According to r2SCAN with HSE06 band edges, PdIn on ZnTe(001) (remark: this method failed a lab check: a barrier's change between two contacts on one III–V crystal; this method failed a lab check: a barrier's change between two nitrides or other such compounds on Si or Ge) has an n-type SBH of 1.27 eV and a p-type SBH of 0.69 eV.